First-principles data

Calculations on polar o-Hf0.25Zr0.75O2 with 3.12% of the cations replaced by Ca and 1.56% of the O sites left vacant as compensation (stress-free, one quasi-random Zr24Hf7CaO63 cell, uniform polarization reversal through the tetragonal structure) with DFT (LDA) (remark: not checked against measurements) yield an energy barrier to polarisation reversal, ΔEb of 33.2 meV per formula unit, an energy difference between the reversed and initial states at fixed dopant positions of 14.8 meV per formula unit and a Psp (half the switching charge along c) of 51.1 μC/cm².

Calculations on the etch step *PH2 + *PH → *P + PH3(g) (PH3 forming from PH2 and a neighbouring PH; once the site has reacted with 3 HCl) on bare (110) facet of InP (1.47 nm² cell) with r²SCAN+rVV10 (remark: the initial surface may have a lower form; the reference surface relaxed to a lower form) yield a zero-point correction to the reaction energy to the separated products of -0.06 eV.